Simulation summary

Crystal, Case, Functional, Change in HCl height from 0 to 37.3 fs [Å], Change in HCl height from 0 to 83.8 fs [Å], Change in HCl height from 0 to 157.3 fs [Å]
"α-quartz SiO2(0001) with 9.7 geminal silanols per nm², then modified (added HCl: 0.7 per nm²)", "recoil ejection of HCl from the surface, kick along the outward normal to the group HCl as a whole, which has no covalent bonds to the surface and whose Cl is outermost, 1.44 nm² cell at 0 K, one trajectory after a recoil of 0.4004 eV", r²SCAN molecular dynamics, 0.510, 1, 1.5